DFT results

SrSi6N8 [Imm2]
functional: r2SCAN
density: 3.47 g/cm³
energy above competing phases: -4 meV/atom
cohesive energy: 5.84 eV/atom

Pb5HfTi4O15 [Cm]
functional: r2SCAN
formation energy: -2.58 eV/atom

Fe3GaSn2 [P6/mmm]
functional: r2SCAN
volume: 17.1 Å³/atom

Nb5CuSn3 [P63/mcm], (10-10) surface plane
functional: r2SCAN+rVV10
surface energy: 1.93 J/m2

NaScTiO4 [Pmc21]
functional: derived from HSE06, and from the study of doping limits (r2SCAN+rVV10, against HSE06's band edges)
span between the two doping limits: 1.58 eV

hafnium dioxide (HfO2) [Pca21], potassium at an interstitial site (K_i)
functional: r2SCAN, against HSE06's band edges
defect's donor level, below the conduction-band bottom: 1.48 eV
defect's deepest level, from the nearer band edge: 1.48 eV

theta-copper dialuminide [I4/mcm], hydrogen at an interstitial site (H_i)
functional: revTPSS
change of the cell's net moment with one H atom added: 0.00 μB

ordered W0.5Mo0.5C [Pmm2], (011) surface plane
functional: r2SCAN
surface energy: 3.72 J/m2

YPt2Si [Pnma], (100) surface plane
functional: r2SCAN
surface energy: 1.60 J/m2

Ta8Ru [I4/mmm]
functional: r2SCAN+rVV10
formation energy: -0.15 eV/atom

monoclinic Dy2O3 [C2/m], interstitial Na
functional: r2SCAN
remark: 4f moments left out
volume that one added Na atom takes up: 7.1 Å³
change of the cell's net moment with one Na atom added: 0.00 μB

Ag8Cd3ZrGe4Te12Se4 [Cm]
functional: r2SCAN+rVV10
density: 5.86 g/cm³
energy above competing phases: 104 meV/atom
cohesive energy: 3.09 eV/atom
states at Fermi level: 0.20 per eV per atom

LaNi2AsO6 [P1]
functional: r2SCAN+U+rVV10
bulk modulus: 121 GPa

SrNd2BeO5 [Pna21]
functional: r2SCAN
volume: 12.7 Å³/atom

Co15AgB16 [Cm]
functional: r2SCAN
density: 7.75 g/cm³
energy above competing phases: 93 meV/atom
cohesive energy: 5.58 eV/atom
states at Fermi level: 0.21 per eV per atom

Zr4ON3 [Cmmm], (201) surface plane
functional: r2SCAN
work function: 2.00 eV